DFT results

* ytterbium palladium platinum antimonide (Yb2PdPtSb2) (space group P-4m2, no. 115): SevenNet-l3i5 (machine-learned potential) enthalpy of formation -0.94 eV atom⁻¹
* titanium molybdenum rhenium sulfide (TiMoReS6) (space group P3m1, no. 156): r2SCAN+rVV10 (remark: doubtful) spin polarisation in the vicinity of the Fermi level 38.40 %
* titanium platinum nickel silicide (Ti3Pt2NiSi3) (space group P3m1, no. 156), uniaxial strain ∥ [11-20]: +2%: LAK (remark: doubtful) electron effective mass m* 2.38 m_e
* B1 In3 N3 P1 (space group Cm, no. 8): PBEsol average volume per atom 14.9 Å^3/atom
* quadruple perovskite YV4Cu3O12: PBEsol (remark: doubtful) B0 245 GPa
* yttrium cobalt silicide (YCoSi2) (space group Cmcm, no. 63), cell parameters taken from LaCoSi2: r2SCAN ⟨dNN⟩ 2.485 Å, average distance from the Y site to its 15 nearest neighbors 3.183 Å
* calcium hafnium nitride (CaHfN2) (space group Imma, no. 74), atomic ordering with P-1 symmetry: HLE17 D(E) averaged from about 0.4 eV below to about 0.4 eV above EF 0.081 states/eV per atom
* Li5 P1 S1 (space group P4/mmm, no. 123): MACE-MPA-0 (machine-learned potential) enthalpy of formation -0.93 eV atom⁻¹
* Y3Ru2In intermetallic (space group P4/mmm, no. 123): HSEsol calculated band gap Eg 0.00 eV
* copper aluminum gallium selenide (Cu2AlGaSe4) (space group I-4, no. 82): HLE17 harmonic mean of the directional hole effective masses 0.496 m_e, median of the energy distribution of optical transitions 5.472 eV
* Mg2GdCu (space group I4/mmm): HSE06 magnetization M 0.00 μ_B/atom
* strontium tungsten titanium oxide (Sr2WTiO6) (space group C2/m, no. 12): HSE06 D(E) averaged from about 0.2 eV below to about 0.2 eV above EF 0.242 states/eV per atom
* sodium zinc aluminum selenide (NaZn2AlSe4) (space group I-42m, no. 121): PBEsol harmonic mean of the directional hole effective masses 0.359 m_e
* CoSi4O10 (space group P4/ncc): r2SCAN+rVV10 enthalpy of formation -2.50 eV atom⁻¹
* V3Al intermetallic (space group Pm-3n, no. 223): LDA (VWN) (remark: doubtful: the cell's symmetry or starting geometry may have kept it from a lower structure) D(E) averaged from about 0.2 eV below to about 0.2 eV above EF 1.989 states/eV per atom
* Mn2Fe2Co3 intermetallic (space group Cm, no. 8): MACE-MPA-0 (machine-learned potential) (remark: without LO-TO splitting) highest Γ-point phonon frequency 264 1/cm
* silver zinc chloride (Ag2ZnCl4) (space group Fmm2, no. 42): CAM-B3LYP (remark: doubtful: it includes the strain energy of another functional's geometry) ΔE vs. I-4 order -10.49 meV/atom
* vanadium copper telluride (V4CuTe8) (space group F-43m, no. 216): PBEsol D(E) averaged from about 0.4 eV below to about 0.4 eV above EF 0.580 states/eV per atom, spin polarisation in the vicinity of the Fermi level 18.75 %, polycrystalline shear modulus in the Voigt-Reuss-Hill approximation 24.39 GPa, Young's modulus E in the Hill approximation 64.27 GPa, C11 93.75 GPa, C12 41.23 GPa
* Hf1 Mo1 S2 Te2 (space group P-6m2, no. 187): RPA@r2SCAN enthalpy of formation -0.68 eV atom⁻¹
* LaYAgAl intermetallic (space group P4mm, no. 99): HSE06 (remark: doubtful: it includes the strain energy of another functional's geometry) enthalpy of formation -0.42 eV atom⁻¹
* Ag1 F2 H1 (space group P63/mmc, no. 194), biaxial ε∥ = +0.8%, (0001) plane: MACE-MPA-0 (machine-learned potential) strain energy 0.143 meV/atom, direction-averaged in-plane stress σip (positive for tension) 0.191 GPa
* Sc3Ni2Hg intermetallic (space group P4/mmm, no. 123): PBEsol B0 106 GPa
* magnesium vanadium oxide (MgVO3) (space group Cmcm, no. 63), biaxial ε∥ = -1%, (010) plane: HSE06 optical absorption threshold at 10 per micron 4.290 eV, 589 nm reflectivity 7.971 %, refractive index n (λ = 589 nm) 1.787, optical extinction coefficient at a wavelength of 589 nm 0.000, refractive index n (λ = 193 nm) 2.149, optical extinction coefficient at a wavelength of 193 nm 0.003
* barium nickel silicide (BaNi2Si) (space group Pmmn, no. 59): MACE-MPA-0 (machine-learned potential) wavenumber of the lowest-lying optical phonon at the Brillouin zone centre (negative if imaginary) 42.52 1/cm